Calculated properties

Task: estimate the ωB97X-D3(BJ) result for gaseous InH3(OH2) (name: aquatrihydridoindium).
Answer: largest H-In-O angle 100 degrees